{"compound": "Al(N(CH3)2)Cp adsorbed on Al/Ir-terminated IrAl(110)", "method": "rev-vdW-DF2", "remark": "this method missed its lab check", "formation energy referenced to solid Al and gas-phase CH4, NH3 and H2 [eV]": 4.29}
{"compound": "interstitial H in amorphous InGaZnO4 of low density (4.75 g/cm³)", "system": "mean over 3 sites with 1 In + 1 Zn around the site, Fermi level at the conduction band minimum, against ½H2", "method": "DFT-HSE06", "remark": "a learned potential made the glass; not checked against measurements", "defect formation energy for q = -1, with only the hydride counted at q = -1 [eV]": 0.73}
{"compound": "Pt* on Si-terminated PtSi(011) (lattice axes b < a < c)", "method": "rev-vdW-DF2", "remark": "this method missed its lab check", "formation energy referenced to solid Pt [eV]": 0.51}
{"compound": "Ti(CH3CH(CH3)O)3(NH2) adsorbed on N/Ti-terminated TiN(100)", "method": "optB88-vdW//rev-vdW-DF2", "remark": "the same calculation in rev-vdW-DF2 missed its lab check", "reaction energy of formation from solid titanium and the gases CH4, H2O, NH3 and H2 [eV]": -1.92}
{"compound": "CCHCHCHCO adsorbed on the Co (0001) facet", "method": "r²SCAN+rVV10//rev-vdW-DF2", "remark": "the same calculation in rev-vdW-DF2 missed its lab check; its magnetic state may differ from rev-vdW-DF2's", "ΔE_f (vs. CH4(g), H2O(g), H2(g)) [eV]": 6.68}
{"compound": "substitutional N at the O site in a-InGaZnO with In:Ga:Zn = 4:2:3", "system": "O site, original bond lengths 1.94 Å (Zn) and 2.12, 2.24, 2.28 Å (In), Fermi energy at the CBM, relative to ½N2 and ½O2", "method": "DFT-r2SCAN", "remark": "a learned potential made the glass; not checked against measurements, and a related check on crystals missed; a single hole may be bound too weakly; one site in one model", "formation energy in charge state 0 [eV]": 4.76}
{"compound": "RuO(acac) on Ru(10-15)", "system": "acac: acetylacetonate", "method": "optB88-vdW//rev-vdW-DF2", "remark": "the same calculation in rev-vdW-DF2 missed its lab check", "formation energy referenced to solid Ru and gas-phase CH4, H2O and H2 [eV]": 2.72}
{"compound": "single H2O inserted into amorphous In-Ga-Zn oxide (2:1:2 cation ratio) as an intact molecule or an OH pair", "system": "at a site beside a void where it rests at charge 0 as two hydroxyls, with O bonded to In at 2.11 Å, In at 2.22 Å, and O bonded to Ga at 1.85 Å, In at 2.16 Å, Fermi level at the conduction band minimum, against water vapour", "method": "DD-PBE0", "remark": "a learned potential made the glass; not checked against measurements, and a related check on crystals missed; without dispersion; one site in one model", "formation energy in charge state 0 [eV]": -0.85}
{"compound": "CCN surface species on a Mo3Si(110) slab with silicon termination", "method": "RPBE//rev-vdW-DF2", "remark": "the same calculation in rev-vdW-DF2 missed its lab check", "ΔE_f (vs. CH4(g), NH3(g), H2(g)) [eV]": 4.80}
{"compound": "interstitial H2 in amorphous In-Ga-O (In:Ga = 2:1)", "system": "averaged over sites bordering voids, Fermi level at the bottom of the conduction band, H2 gas as reference", "method": "DD-PBE0", "remark": "a learned potential made the glass; not checked against measurements", "defect formation energy (DFE) for q = 0, H2 in molecular form [eV]": 0.35}
{"compound": "O_i in a-In-Ga-Zn-O (In:Ga:Zn = 2:1:1)", "system": "at a site where it rests at charge 0 as a peroxide ion, with O bonded to In at 2.25 Å, In at 2.34 Å, and O bonded to In at 2.23 Å, In at 2.29 Å, In at 2.30 Å, Fermi level at the conduction band minimum, against ½O2", "method": "HSE06 (relaxed in HSE06)", "remark": "a learned potential made the glass; not checked against measurements, and a related check on crystals missed; one site in one model", "formation energy in charge state 0 [eV]": 0.81, "formation energy in charge state -2 [eV]": -0.67}
{"compound": "CCH2CHC adsorbed on the Ir (211) facet", "method": "r²SCAN+rVV10//rev-vdW-DF2", "remark": "the same calculation in rev-vdW-DF2 missed its lab check", "formation energy w.r.t. CH4(g) + H2(g) [eV]": 3.51}
{"compound": "SiClF2 on Ni-terminated δ-Ni2Si(100), axes b < a < c", "method": "RPBE//rev-vdW-DF2", "remark": "the same calculation in rev-vdW-DF2 missed its lab check", "E_f (vs. HF(g), SiH4(g), HCl(g), H2(g)) [eV]": -3.73}
{"compound": "(CH3)3CN on Si-terminated h-MoSi2(10-11)", "method": "rev-vdW-DF2", "remark": "this method missed its lab check", "ΔE_f (vs. CH4(g), NH3(g), H2(g)) [eV]": 1.69}
{"compound": "V_O near the Al2O3/Al0.25Ga0.75N(0001) interface", "system": "depth 2.9 Å in a-Al2O3 from interface 2 with the N face (000-1) of Al0.25Ga0.75N, site with 3 Al neighbours, E_F = E_V(Al0.25Ga0.75N), referenced to isolated O2 molecules", "method": "DFT-r2SCAN", "remark": "one site in one model; not checked against measurements", "defect formation energy in charge state +1 [eV]": 4.88, "defect formation energy in charge state 0 [eV]": 5.98}
{"compound": "an interstitial O2 molecule in amorphous In-Ga oxide (In:Ga = 1:1)", "system": "at a site beside a void where it rests at charge 0 as a triplet O2 molecule, with O bonded to no metal, and O bonded to no metal, Fermi level at the conduction band minimum, against O2 gas", "method": "DD-PBE0", "remark": "a learned potential made the glass; not checked against measurements, and a related check on crystals missed; without dispersion; one site in one model", "formation energy in charge state 0 [eV]": 0.79, "formation energy in charge state -1 [eV]": -0.11, "formation energy in charge state -2 [eV]": -0.85}